crystal & space group & system & functional & remark & result \\
\hline
Al$_{2}$SiO$_{5}$/GaN(0001) interface & - & N dangling bond (backed by three Ga) (charge 0; spin moment 1 μB; 1.2 Å into the GaN from the interface at the N face (000-1) of GaN; nearest its centre are N at 0.0 Å, Ga at 1.9 Å and Ga at 1.9 Å) in a stack & PBEsol on HSE06 geometries & atoms' shifts narrowly missed their lab check; one small model of the interface & defect-induced initial-state N 1s core-level shift for one atom 0.0 Å from the defect center 0.29 eV; defect-induced Ga 2p core-level binding energy shift (initial-state approximation, mean of 3 atoms at 1.9 Å from the defect centre) -0.06 eV; defect-induced initial-state N 1s core-level shift for one atom 2.9 Å from the defect center 0.05 eV; defect-induced initial-state Ga 2p core-level shift for one atom 3.0 Å from the defect center 0.00 eV; defect-induced N 1s core-level binding energy shift (initial-state approximation, mean of 2 atoms at 3.0 Å from the defect centre) 0.04 eV; defect-induced initial-state N 1s core-level shift for one atom 3.1 Å from the defect center -0.02 eV \\
cubic Y$_{2}$O$_{3}$ & - & (H$_{i}$ + H$_{i}$) complex, charge -1, spin 1/2, about C3 symmetry, nucleus: Y with 6 O at 2.29 Å and 1 H at 2.49 Å, 2.49 Å from the atom with the most spin & r2SCAN on HSE06 geometries & this charge is never the stable one & net spin within the atom's Voronoi cell 0.001 electrons \\
Ir(111) (clean surface) & - & N atom (bonded to C and W, and to Ir of the surface) of intact adsorbed W(NtBu)2(NMe2)2, adsorbed at a surface density of 0.63 × 10¹⁴ per cm² & r2SCAN on r2SCAN+rVV10 geometries & - & initial-state Bader charge of N (no core hole) -1.06 e; q$_{Bader}$(N) with the core hole (hole charge included) -1.07 e; core-hole-induced increase in the adsorbate's Bader electron count (overestimates CT) 0.83 \\
hydroxylated monoclinic ZrO2(-111), with 4.5 bridging OH per nm² & - & surface Zr atom (bonded to 6 O; 1.9 Å below the adsorbate-free surface's top heavy atom) beside reacted Ta(NMe2)5 (turned into C10H31N5Ta (with H from the slab, on O)), coverage 0.75 per nm² & r2SCAN+rVV10 & other products may be lower & shortest Zr–O bond 2.07 angstrom; max. Zr-O bond distance 2.16 angstrom \\
amorphous In-Ga oxide (In:Ga = 1:5) & - & Ga atom (bonded to 5 O; 2.52 Å from the defect) at interstitial H (charge +1; as a hydroxyl; nearest metals Ga at 2.4 Å, Ga at 2.5 Å, Ga at 2.6 Å, Ga at 3.0 Å and Ga at 3.4 Å) & LAK on r2SCAN geometries & such values missed their lab check; a learned potential made the glass & ⁷¹Ga quadrupolar coupling constant C_Q 27.7 MHz \\
α-cristobalite SiO$_{2}$(101) slab bearing 4.9 single silanols (≡Si-OH) per square nanometer of surface & - & gain peak (mostly the O-H stretch of weakly hydrogen-bonded OH bonded to Si; the higher in wavenumber of 2 such) in the infrared difference spectrum (after less before, reacting groups only, field normal to the surface, 20 cm-1 line width) of the step Zn-O-H* + HfCl4 → Zn-O-HfCl3* + HCl (earlier: ZnMe2 binds at O-H and loses Me as CH4, then H2O replaces the grafted group's Me with OH, releasing CH4), computational cell 1.6 nm² in area & r2SCAN+rVV10 & such values missed their lab check in r2SCAN+rVV10; the product may have lower forms & ν̃_harm 3797 cm^-1 \\
S substituting for Mo at the coincidence interface of tetragonal MoSi$_{2}$(110) with β-Si$_{3}$N$_{4}$(0001) & - & Γ = 1/0.53 atoms/nm², 3:1 interface supercell, twisted by 29.9°, Si$_{3}$N$_{4}$ lattice strained 3.1% and 2.8% & RPBE & the same calculation in r2SCAN missed its lab check; an idealized interface, with no sites tried inside the Si3N4; the fracture surfaces are metastable; includes a transfer of charge that parted faces wouldn't have & Δ(2γ_int) per solute atom in the Rice-Wang model, solute on the Si$_{3}$N$_{4}$ fracture surface (negative = embrittling) 0.32 eV \\
ferroelectric orthorhombic HfO$_{2}$ & - & (C$_{O}$ + Sc$_{Hf}$) complex, defect charge +3, O site with CN = 3, C1 point symmetry & r2SCAN meta-GGA & - & average distance between the defect C atom and 2 neighboring O atoms 1.316 angstrom; total magnetic moment (spin contribution) 0 μB \\
clean NiAl(110) surface & - & ordered monolayer of the amine C12H27N (R-NH2 → RNH2*, R = dodecyl) & rev-vdW-DF2 & this kind of calculation missed its lab check & molecular surface concentration (3.46 or 4.33, whichever has the lower energy per molecule) 3.46 molecules/nm² \\
bare Co(0001) & - & surface Co atom (bonded to 9 Co, and to 2 Si of the adsorbate; 0.1 Å above the adsorbate-free surface's top heavy atom) beside intact adsorbed Si2H6, coverage 1.19 per nm² & r2SCAN ΔSCF on r2SCAN+rVV10 geometries & its lab check passed, but had no case like this; partly dissociated, with a bond stretched by over 18%; at best metastable, as a reacted form is lower; about the mean of a spin-split line & binding energy offset of the cobalt 2p3/2 photoemission peak from the substrate's own peak 0.07 eV; initial-state part of BE(Co 2p3/2) − BE(substrate Co 2p3/2) -0.08 eV; Co 2p3/2 final-state shift vs. the substrate line 0.15 eV \\
SiC & P6$_{3}$mc & interstitial carbon at an a-type threading edge dislocation (TED), 4H stacking, [0001] line with b = 1/3⟨11-20⟩, glide on (1$\bar{1}$00), lowest-energy reconstruction found for the core, single defect per 10.1 Å length of dislocation & dielectric-dependent r2SCAN hybrid on r2SCAN geometries & the same calculation in r2SCAN missed its lab check in Si; may not be converged with the cell's size; a better reconstructed core would probably bind less; may include the metastable core's own relaxation & segregation energy to the dislocation for charge state 0, sign chosen so that positive means attraction 8.42 eV \\
bilayer of GaSe-type Ga2SSe (Se-Ga-Ga-S from the bottom) on GaS in AbbA BccB stacking & - & stacking written from the bottom layer up, anion sites capitalized, lattice mismatch fully accommodated by strain & rev-vdW-DF2 & not checked against measurements; sensitive to the choice of valence shells & vertical distance between the nearest atomic planes of adjacent layers 3.215 angstrom \\